According to RPBE at r²SCAN's lattice, a pair made of Cl on the Te site and Ag on the Cd site (Cl_Te–Ag_Cd) in Cd1 Te1 (defect charge 0, point group C3v) has a ⟨d(Cl–Cd)⟩ (defect Cl, 3 neighbors, 64-site cell, 1 k-point) of 2.773 Å.